DFT results

| crystal | method | remark | result |
|---|---|---|---|
| lone Mn adatom at a step of Ta(110) whose edge runs along a close-packed row | transition-state theory on r²SCAN+rVV10 with PBEsol's prefactor | this method missed its lab check on barriers; functionals disagree on its spin; the slab's magnetism may be an artefact | terrace hopping rate per path at 25 °C 3.5e+07 s⁻¹; terrace hopping rate per path at 100 °C 3.3e+08 s⁻¹; terrace hopping rate per path at 250 °C 4.2e+09 s⁻¹; terrace hopping rate per path at 400 °C 1.8e+10 s⁻¹ |
| isolated Mn adatom at the A step of stepped Pt(111) (square microfacet) | transition-state theory on r²SCAN+rVV10 with PBEsol's prefactor | this method missed its lab check on barriers; the slab's magnetism may be an artefact | terrace hopping rate per path at 25 °C 4.5e+09 s⁻¹; terrace hopping rate per path at 100 °C 1.6e+10 s⁻¹; terrace hopping rate per path at 250 °C 6.8e+10 s⁻¹ |
| lone Mn adatom at a step of Au(100) whose edge runs along a close-packed row | transition-state theory on PBEsol with r²SCAN+rVV10's prefactor | the same calculation in r2SCAN+rVV10 missed its lab check on barriers | terrace hopping rate per path at 25 °C 0.0056 s⁻¹; terrace hopping rate per path at 100 °C 5.5 s⁻¹; terrace hopping rate per path at 250 °C 14000 s⁻¹; terrace hopping rate per path at 400 °C 1.1e+06 s⁻¹ |
| isolated Cu adatom at the A step of stepped Ti(0001) (square microfacet) | transition-state theory on PBEsol | the same calculation in r2SCAN+rVV10 missed its lab check on barriers; only a scale, as the barrier is under 3 kT | terrace hopping rate per path at 25 °C 2.5e+11 s⁻¹; terrace hopping rate per path at 100 °C 3.9e+11 s⁻¹; terrace hopping rate per path at 250 °C 6.4e+11 s⁻¹; terrace hopping rate per path at 400 °C 8.4e+11 s⁻¹ |
| a single Bi adatom at a close-packed step of V(110) | transition-state theory on RPBE with PBEsol's prefactor | the same calculation in r2SCAN+rVV10 missed its lab check on barriers; the adatom is metastable, as it's lower once it enters or rearranges the surface; only a scale, as the barrier is under 3 kT | terrace hopping rate per path at 250 °C 7.7e+10 s⁻¹; terrace hopping rate per path at 400 °C 1.3e+11 s⁻¹ |
| single Al adatom at a B-type step on Al(111) with Ag in every other edge site | transition-state theory on RPBE with r²SCAN+rVV10's prefactor | the same calculation in r2SCAN+rVV10 missed its lab check on barriers; the adatom is metastable, as it's lower once it enters or rearranges the surface; the added element's arrangement is assumed; only a scale, as the barrier is under 3 kT | terrace hopping rate per path at 250 °C 1.4e+11 s⁻¹; terrace hopping rate per path at 400 °C 2.6e+11 s⁻¹ |
| a single Au adatom at an A step (with a square microfacet) of Mg(0001) | transition-state theory on RPBE with r²SCAN+rVV10's prefactor | the same calculation in r2SCAN+rVV10 missed its lab check on barriers; the adatom is metastable, as it's lower once it enters or rearranges the surface; only a scale, as the barrier is under 3 kT | terrace hopping rate per path at 25 °C 1e+11 s⁻¹; terrace hopping rate per path at 100 °C 1.5e+11 s⁻¹; terrace hopping rate per path at 250 °C 2.5e+11 s⁻¹; terrace hopping rate per path at 400 °C 3.3e+11 s⁻¹ |